## SrGa2Ge2O8 (P2_1/c), La_Sr, under the most favorable growth conditions for the defect
r²SCAN with HSE06 band edges results
remark: further charges may be stable
formation energy with Fermi level at valence band top (charge +1): -3.22 eV